Computed values

According to HSE06, PbO2 (Fm-3m) (at 3 GPa) has a calculated band gap of 0.0 eV. In the lab, PbO2 (β, P42/mnm) at ambient pressure shows an optical gap of 1.7 eV.
According to r²SCAN+D3(BJ), CdAl2SnO6 (P-3m1) (-1% biaxial strain in the (0001) plane) has an energy relative to the unstrained cell of 1.488 meV/atom and a mean in-plane stress, positive in tension of -2.376 GPa.
At the r²SCAN+rVV10 level, Pb₃CdSe₄ (Amm2, orthorhombic) (at 3 GPa) shows a volume of 26 Å³ per atom.
At the r²SCAN+rVV10+SOC level, MgHg₂ZnTe₄ (P-4m2, tetragonal) (+1% uniaxial strain along [001]) shows a calculated smallest direct gap of 0.451 eV.
According to LDA, Cd2Hg3S2Se3 (Cm) (-1.2% biaxial strain in the (100) plane) has a calculated band gap of 0.0 eV.
According to HSE06+D3(BJ), C₁₂H₁₂Br₂Cl₂AuN₂ (P-1, triclinic) (+2.4% uniaxial strain along [100]) has a density of states within about 0.4 eV of the Fermi level of 0.091 states/eV per atom.
At the DD-PBE0 level, Cs₃ScF₆ (Fm-3m, cubic) shows an onset of strong absorption (10 per μm) of 11.85 eV, a reflectance at 589 nm of 3.029 %, a refractive index at 589 nm of 1.421, an extinction coefficient at 589 nm of 0.000, a refractive index at 193 nm of 1.476 and an extinction coefficient at 193 nm of 0.000.
According to r2SCAN, Au₂CdGeSe₄ (Amm2, orthorhombic) has a formation energy of -0.2 eV per atom.
According to HSE06, YAuSTe (R-3m, rhombohedral) has a calculated smallest direct gap of 0.588 eV.
At the r2SCAN level, MnCu₄Hg₅ (P4/mmm, tetragonal) (+1.2% biaxial strain in the (001) plane) shows a volume of 17 Å³ per atom.
According to LDA, C₈H₇BrO₂ (P-1, triclinic) (+2% biaxial strain in the (001) plane, other dimensions held) has a calculated smallest direct gap of 2.364 eV.
At the evGW@r²SCAN level, SbGaF₆ (R-3, rhombohedral) shows a calculated band gap of 7.4 eV.
At the PET-OMat-S+D3(BJ) (machine-learned potential) level, CuAgCdSiSe₂Te₂ (Aem2, orthorhombic) shows a formation energy of -0.2 eV per atom.
According to LDA, Ge₂ZnO₂Cl₂ (C2/m, monoclinic) has a volume of 16 Å³ per atom.
According to PBEsol, Ta2NbW2Mo4 (C2/m) has a formation energy of -0.1 eV per atom.
At the HSE06 level, Al₃GaBP₅ (Cm, monoclinic) (+2% uniaxial strain along [001]) shows a calculated smallest direct gap of 1.872 eV, an energy relative to the unstrained cell of 2.852 meV/atom and a uniaxial stress, positive in tension of 2.537 GPa.
At the PBEsol level, CoCuO₄ (Cmmm, orthorhombic) shows a net magnetic moment of 0.3 μB per atom.
At the SCAN level, Ba₂SrHf₃O₉ (P4/mmm, tetragonal) (remark: doubtful: it includes the strain energy of another functional's geometry) shows a formation energy of -3.8 eV per atom.
According to PBEsol, CuBiTe (C2/c, monoclinic) has a bulk modulus of 44 GPa.
According to PET-OMat-S (machine-learned potential), Ni2AgPt4 (Imm2) (remark: without LO-TO splitting) has a highest zone-center phonon frequency of 204 cm⁻¹.
At the HISS level, CrPtF₆ (P-1, triclinic) shows a largest spin moment on one atom of 2.504 μB.
At the HSE06 level, Rb₂Ag₂TiSe₄ (C222, orthorhombic) shows a calculated band gap of 2.2 eV.
At the HSE06 level, SrGeP₂O₈ (C2/m, monoclinic) (+2.4% biaxial strain in the (001) plane) shows a calculated smallest direct gap of 6.292 eV and a median energy of the optical transitions of 14.24 eV.
At the MACE-MPA-0 (machine-learned potential) level, SrCu₂O₃ (Cmmm, orthorhombic) (-1.5% uniaxial strain along [001]) shows a volume of 13 Å³ per atom.
At the MVS level, MgAlInGeO₆ (R3, rhombohedral) (remark: doubtful) shows a hole mass (harmonic mean over directions) of 1.926 m_e.
According to DD-PBE0, CsRbK₂Sr₄Bi₄ (I4mm, tetragonal) (+1.6% biaxial strain in the (001) plane) has a calculated smallest direct gap of 1.320 eV and a median energy of the optical transitions of 3.460 eV.
At the MACE-MPA-0 (machine-learned potential) level, CsInBiH (P3m1, trigonal) shows a formation energy of -0.3 eV per atom.
According to r2SCAN, Hf₄ZrN₄ (I4/m, tetragonal) (-1% biaxial strain in the (001) plane) has a strain normal to the (001) plane of 0.991 %.
According to HSE06, Hg₃SbI₃ (Pm, monoclinic) (remark: doubtful: it includes the strain energy of another functional's geometry) has a formation energy of -0.4 eV per atom.
According to HSE06, Ti₄MoWNi₂ (P4/mmm, tetragonal) has a volume of 15 Å³ per atom.
At the evGW0@PBEsol level, AuCl₃ (P2₁/c, monoclinic) shows a calculated band gap of 3.2 eV.
According to r2SCAN, Ca₆IrO (P-31m, trigonal) has a bulk modulus of 24 GPa.